gaseous Y(MeCp), name: (methylcyclopentadienyl)yttrium by binary-encounter-Bethe (BEB) theory on G0W0 levels//ωB97X-D3(BJ) (remark: not checked against measurements; a ground state's spin is unsure) -> total electron-impact ionization cross section at 8 eV 2.63 Å², total electron-impact ionization cross section at 10 eV 4.50 Å², total electron-impact ionization cross section at 12 eV 6.26 Å², total electron-impact ionization cross section at 15 eV 8.75 Å², total electron-impact ionization cross section at 20 eV 12.9 Å², total electron-impact ionization cross section at 30 eV 18.0 Å²
substitutional yttrium at the Hf site in the 180° polarization domain wall lying on (010) in Pca2_1 HfO2, tetragonal pattern retained, polar layers in registry, +1% biaxial strain perpendicular to the polar axis, charge state -1, defect at fractional (0, 0, 0) of the non-polar parent, 53 Å² of wall area per defect, wall motion with oxygen remaining inside its cation tetrahedron by r2SCAN on r2SCAN+rVV10 geometries (remark: not checked against measurements; uncorrected for its images' field, which can attract the wall) -> activation energy of the single wall step that crosses the defect, taken in the easier direction 0.195 eV, energy barrier for the DW to step through the point defect, hard direction of motion 0.224 eV, largest overall uphill energy for the domain wall to get past the defect, easier of the two directions 0.399 eV, ΔE_barrier for the DW to pass the defect, overall, harder direction 0.414 eV
ZnInGaO4 [R3m], Hf-for-In substitution, ordered approximant, net defect charge +1 e, 1×10²⁶ defects/m³, e-ph scattering omitted by r2SCAN + T-matrix and Boltzmann transport (remark: this method missed its lab check on dopants that give free carriers; the defect's scattering is probably a little low; the real, disordered material conducts heat much less well) -> c-axis lattice thermal conductivity κ_L at 300 K 15.7 W/m-K
restructured, hydroxylated tetragonal-phase SrTiO3(001) slab, SrO-terminated, with OH bridging pairs of Sr and lattice OH, 1.7 OH per square nanometre swapped for Cl, surface unit cell of 1.21 nm² by r2SCAN+rVV10 -> mean Bader charge of added Cl bonded to 2 Sr -0.81 e, average Cl–Sr bond length of added Cl bonded to 2 Sr 2.965 Å
gas-phase insertion MoCp2Cl2 + SiF2 → Mo(SiClF2)Cp2Cl by transition-state theory with Eckart tunneling on PW6B95-D3(BJ)//ωB97X-D3(BJ) (remark: the same calculation in ωB97M-V missed its lab check on rates; spin-contaminated; may be far slower at low pressure) -> log10 k at 100 °C (high-pressure limit, k in cm³ molecule⁻¹ s⁻¹) -18.4, log10 k at 200 °C (high-pressure limit, k in cm³ molecule⁻¹ s⁻¹) -17.8, log10 k at 300 °C (high-pressure limit, k in cm³ molecule⁻¹ s⁻¹) -17.5, log10 k at 400 °C (high-pressure limit, k in cm³ molecule⁻¹ s⁻¹) -17.2
H2O2-driven aqueous oxidation of the Si-C bond of the cluster Si(OH)F2-CH2SiH3, modelling SiC or SiCO, with 3 extra water molecules treated explicitly, 1 mol L⁻¹ etchant, oxidation via a multistep mechanism by B3LYP-D4/C-PCM (remark: this method missed its lab check) -> Gibbs free energy increase at 25 °C between the two points that define the ωB97M-V barrier 115.4 kJ/mol
InSb, Mn-for-In substitution by r2SCAN+rVV10 with HSE06 band edges (remark: a further charge may be stable; this method missed its lab check) -> most positive stable charge 0.00 e, lowest stable charge state -1 e
isolated Cu adatom on Al(111) with 25% Bi in the top layer by RPBE (remark: not checked against measurements; the search for paths was incomplete; a lower route may have been missed; a lower site may have been missed; the adatom is metastable, as it's lower once it enters or rearranges the surface; the adatom is partly embedded, or the surface buckles under it; the added element's arrangement is assumed) -> hopping barrier along the easiest diffusion direction 0.327 eV, adatom–substrate atom exchange barrier 0.034 eV